Task: estimate the r2SCAN result for CaPtAl (100) (space group Pnma, no. 62) (film thickness 7.1 Å).
Answer: avg. NN distance rNN 2.630 Å, film thickness measured between the outermost atomic centers 6.056 Å and minimum nearest-neighbour distance 2.413 Å

Q: What does HSE06 give for Ga₂STe₂ (100) (space group Imm2, no. 44) (film thickness 10.3 Å)?
A: The avg. NN distance rNN is 2.363 Å, the film thickness measured between the outermost atomic centers is 9.434 Å and the minimum nearest-neighbour distance is 2.208 Å.

Task: estimate the PBEsol result for a (101)-cut slab of La₃Ti₂N₆ (around 8 Å in thickness, indices relative to the ordered structure's axes, outermost Ti exchanged for V).
Answer: avg. NN distance rNN 2.053 Å, vertical height h between the lowest and highest atoms 7.111 Å and substituent–host nearest-neighbor distance in the film 1.752 Å

Task: estimate the HSE06 result for RbLaSe₂ (112̄0) (space group R3̄m, no. 166) (film thickness 13.2 Å).
Answer: avg. NN distance rNN 3.052 Å, film thickness measured between the outermost atomic centers 11.42 Å and minimum nearest-neighbour distance 2.861 Å